With PBE, we obtain for ordered Na0.5Li0.5ScTe2 (P4/mmm) a ΔE_f of -1.03 eV per atom.

With SevenNet-l3i5+D3(BJ) (machine-learned potential), we obtain for palmierite-type Ba3Nb2O8 (R-3m) a ΔE_f of -2.88 eV per atom.

Calculations on Fe3Co4Ni (Amm2) with PBE (remark: doubtful: it includes the strain energy of another functional's geometry) yield a ΔE_f of 0.06 eV per atom.

Calculations on BiNa6O8Sb (P2) with MACE-MPA-0 (machine-learned potential) yield a ΔE_f of -1.65 eV per atom.

Calculations on Tl6Al2Ga4S3Se9 (Cm) with PBE+D3(BJ) yield a ΔE_f of -0.34 eV per atom.

Calculations on Ag2Al6Nb4Si3Zn (Pmm2) with PBE yield a ΔE_f of -0.27 eV per atom.

Calculations on a two-dimensional (2D) nanosheet of HfSTe (P3m1) (1 monolayer) with vdW-DF-C09 yield a ΔE_f of -1.20 eV per atom.

With PET-MAD-S 1.6 (machine-learned potential), we obtain for HfSnGe3SiN8 (Pm) a ΔE_f of -0.47 eV per atom.

With vdW-DF-C09, we obtain for Ru2Ir2CuAl3 (I-4m2) (remark: doubtful: it includes the strain energy of another functional's geometry) a ΔE_f of -0.52 eV per atom.

With r²SCAN+rVV10, we obtain for wolframite-type InO4Ta a ΔE_f of -2.68 eV per atom.

With PBE, we obtain for CaGa2GeTe (P63mc) a ΔE_f of -0.46 eV per atom.

Calculations on cubic NZr with PET-OMat-S (machine-learned potential) yield a ΔE_f of -1.82 eV per atom. Measurements on it find a formation enthalpy of -87 kcal/mol (298 K).

Calculations on Ga2NP3Sc2 (I4/mmm) with MACE-MPA-0 (machine-learned potential) yield a ΔE_f of -0.68 eV per atom.

Calculations on AuGe5PtSn3 (P1) with PBEsol yield a ΔE_f of -0.10 eV per atom.

Calculations on beta-TaNO (P21/c) with PBEsol yield a ΔE_f of -2.07 eV per atom.

With PBE, we obtain for AlN (P-6m2) (remark: doubtful: it includes the strain energy of another functional's geometry) a ΔE_f of -0.88 eV per atom. Experimentally, AlN (hexagonal, P63mc) has a formation enthalpy of -75.6 kcal/mol, or -1.64 eV/atom (298 K).

Calculations on ZrSn3S8 (C2/m) with revTPSS (remark: doubtful: it includes the strain energy of another functional's geometry) yield a ΔE_f of -0.70 eV per atom.

Calculations on Ru2ScSi2Ta (Pmn2_1) with RPBE (remark: doubtful: it includes the strain energy of another functional's geometry) yield a ΔE_f of -0.72 eV per atom.

Calculations on ordered Al1.25In0.75O3 (P1) with rSCAN (remark: doubtful: it includes the strain energy of another functional's geometry) yield a ΔE_f of -2.73 eV per atom.

Calculations on BaCaH4Ge2O8 (I-4) with PBEsol yield a ΔE_f of -1.93 eV per atom.

With PBEsol, we obtain for SnBiSbTe4 (C2/m) a ΔE_f of -0.08 eV per atom.

With PET-OMat-S (machine-learned potential), we obtain for AlTi (P-6m2) a ΔE_f of -0.26 eV per atom. As measured, AlTi (P4/mmm) has a formation enthalpy of -75 kJ/mol (298 K).

With PET-MAD-S 1.6 (machine-learned potential), we obtain for Al4P3As (R3m) a ΔE_f of -0.70 eV per atom.

Calculations on Al3B8Mg (P6/mmm) with LDA yield a ΔE_f of -0.13 eV per atom.

Calculations on Cu2GeSe4Zn (I-4) with MACE-MPA-0 (machine-learned potential) yield a ΔE_f of -0.37 eV per atom.

Calculations on In3GaAs2Sb2 (Pmm2) with PBEsol yield a ΔE_f of -0.12 eV per atom.

Calculations on BaBiO2Cl (Cmcm) with LDA yield a ΔE_f of -2.29 eV per atom.

With r²SCAN, we obtain for BiTaNbGe2Sb (Imm2) (remark: doubtful: it includes the strain energy of another functional's geometry) a ΔE_f of -0.15 eV per atom.

With PET-OMat-S (machine-learned potential), we obtain for Al2AsGaN2 (I-4m2) a ΔE_f of -0.54 eV per atom.

With WC, we obtain for C12Si9Ta2Zr (P31m) (remark: doubtful: it includes the strain energy of another functional's geometry) a ΔE_f of -0.07 eV per atom.

Calculations on a two-dimensional (2D) nanosheet of Se8Sn3Zr (P-3m1) (1 monolayer) with PBE+D3(BJ) yield a ΔE_f of -0.47 eV per atom.

With PBEsol, we obtain for ordered InAl0.5Ga0.5O3 (Cm) a ΔE_f of -2.08 eV per atom.